## TiMoSeTe$_{3}$ (space group C2/m, no. 12)
r2SCAN+rVV10 results
computed E$_{gap}$: 0.0 eV

## NbW$_{3}$ (110) surface (space group Fm-3m, no. 225), t$_{film}$ = 9.0 Å
r2SCAN results
computed E$_{gap}$: 0.0 eV